Calculations on an O atom (bonded to 2 In and 2 Zn; 3.12 Å from the defect) at interstitial H (charge +1; as a hydroxyl; nearest metals Zn at 2.3 Å, In at 2.5 Å, Zn at 2.6 Å, In at 2.6 Å and In at 2.8 Å) in amorphous In-Ga-Zn-O (In:Ga:Zn = 2:2:1) with HSE06 on r2SCAN geometries (remark: such values missed their lab check; a learned potential made the glass) yield a C_Q (e²qQ/h) of ¹⁷O of 1.64 MHz.
Calculations on the reaction O(surface) + F2(g) → 2 F(surface) + 1/2 O2(g) on rearranged F-containing amorphous HfO₂ after replacement of 5.0 O/nm² with 2 F each (periodic surface cell, 1.20 nm² in area) with rev-vdW-DF2//r2SCAN+rVV10 (remark: not checked against measurements; a rebuilt layer, which a real surface needn't reach; one patch of a glass that a learned potential made) yield an avg. reaction energy, zero to current coverage of -4.33 eV.
With HSE, we obtain for wurtzite GaN doped with Be on 18.8% of cation sites and charge-compensated by vacancies on 6.25% of the N sites (stress-free, Ga₃₉Be₉N₄₅ SQS supercell, one configuration) (remark: not checked against measurements) an a-axis length of 3.147 angstrom and a c-axis lattice parameter of 5.101 angstrom.
Calculations on the step in which adsorbed MoF₅ and adsorbed SiH₃ react to give adsorbed MoF₄ and adsorbed SiH₃F on Si-terminated tetragonal MoSi₂(112) with rev-vdW-DF2 (remark: this method missed its lab check; no saddle, as the path falls straight to the products; further bonds break past the saddle) yield a ΔE_max of the proposed path vs. separately adsorbed reactants of 0.47 eV.
Calculations on N at the O position in monoclinic gallium(III) oxide (at the 4i position with 3 Ga nearest neighbours at 1.87 Å on average) with HSE yield a r_min(N–O), charge state q = +1 of 1.53 angstrom, a displacement of N from the lattice site in charge state +1 of 0.59 angstrom, a r_min(N–Ga), charge state q = 0 of 1.88 angstrom, a displacement of N from the lattice site in charge state 0 of 0.03 angstrom, a r_min(N–Ga), charge state q = -1 of 1.80 angstrom and a displacement of N from the lattice site in charge state -1 of 0.06 angstrom.
Calculations on gaseous InCl2Br (name: bromodichloroindium) with ωB97X-D3(BJ) yield a zero-point energy of 0.083 eV.
Calculations on an O atom (bonded to 3 In; 3.58 Å from the defect) at interstitial H (charge -1; as a hydroxyl; nearest metals Ga at 2.4 Å, In at 2.6 Å, Ga at 2.6 Å, In at 3.0 Å and Zn at 3.1 Å) in amorphous In-Ga-Zn oxide (In:Ga:Zn = 2:3:1) with LAK on r2SCAN geometries (remark: such values missed their lab check; a learned potential made the glass; metals trap two of the electrons, and in HSE06 such forms are almost never as stable as charge +1) yield a C_Q (e²qQ/h) of ¹⁷O of 3.18 MHz.
With HSE06 + transition-state theory with a kT/h prefactor, we obtain for an As dangling bond with two Ga and one Al back bonds near the interface between Al₂O₃ and As-terminated GaAs(001) (1.0 Å into the GaAs from interface 2, the lower As-terminated (001) face of GaAs against Al2O3, total charge 0, reaction: among the atoms of As• + HF, a step that breaks As-H and Al-F and forms As-H and Al-F) (remark: one path at one site in one model; a more direct path may be much lower; the dangling bond's spin starts on another atom; an end point may not be fully relaxed; more than one step, with one saddle converged; not checked against measurements) a log10 kf (kf in s⁻¹, ZPE-corrected) at 125 °C of -12.0, a log10 kf (kf in s⁻¹, ZPE-corrected) at 400 °C of -1.6, a log10 of the ZPE-corrected reverse rate constant in s⁻¹ at 125 °C of 2.0 and a log10 of the ZPE-corrected reverse rate constant in s⁻¹ at 400 °C of 6.7.
With RPBE//r2SCAN+rVV10, we obtain for the reaction SiHCl3(g) → SiCl3* + H* (dissociative adsorption) at two neighbouring top atoms (bare C and bare C) on otherwise H-covered 4H-SiC(0001̄) (slab model with a 0.98 nm² lateral cell) (remark: r2SCAN+rVV10 missed its lab check on barriers; a barrierless path may exist; a spin crossing wasn't calculated; its electronic state is in doubt) a ΔE‡ (from the adsorbed state) of 0.04 eV, a transition-state energy relative to the separated reactants of 0.22 eV, a reverse barrier of 3.44 eV and a maximum uphill energy along the reaction pathway, from any state to any later one of 0.22 eV.
Calculations on the F–Ba pair (neutral atoms, isolated) (head-on approach along the lowest potential curve found, at the stated c.m. energy) with scalar-relativistic r2SCAN (remark: not checked against measurements) yield a minimum approach distance at an energy of 1 eV of 1.510 angstrom, a minimum approach distance at an energy of 3 eV of 1.459 angstrom, a minimum approach distance at an energy of 10 eV of 1.336 angstrom, a minimum approach distance at an energy of 30 eV of 1.161 angstrom, a minimum approach distance at an energy of 100 eV of 0.940 angstrom and a minimum approach distance at an energy of 300 eV of 0.727 angstrom.
With r²SCAN, we obtain for a dangling bond on an Al atom bonded to three N, near Si₃N₄/polar-Al₀.₂₅Ga₀.₇₅N interfaces (0.7 Å into the Al0.25Ga0.75N from interface 1, the metal face, (0001), of Al0.25Ga0.75N against Si3N4, total charge 0, reaction: Al• + H2 → Al-H + H) (remark: one path at one site in one model; the H2 is bound to the site; the released atom ends up bonded, not free; not checked against measurements) a relative energy of the initial state (zero: separated neutral dangling bond and H₂ gas molecule) of 0.51 eV, an energy at the top of the minimum-energy path relative to the unreacted neutral dangling bond and isolated H₂ of 1.01 eV, a ΔEFS vs. DB⁰ + H₂(g) of -0.21 eV and a reaction energy from isolated reactants to isolated products of 1.02 eV.
Calculations on an O atom (bonded to 1 In, 1 Ga and 1 Zn; 3.69 Å from the defect) at an O vacancy (charge +2; the missing O was bonded to 3 In; nearest metals In at 2.4 Å, In at 2.6 Å, In at 2.9 Å, Zn at 3.1 Å and In at 4.0 Å) in low-density amorphous InGaZnO₄ (4.75 g/cm³) with r²SCAN (remark: such values missed their lab check; a learned potential made the glass) yield a C_Q (e²qQ/h) of ¹⁷O of 5.11 MHz and a η (EFG) of 0.33.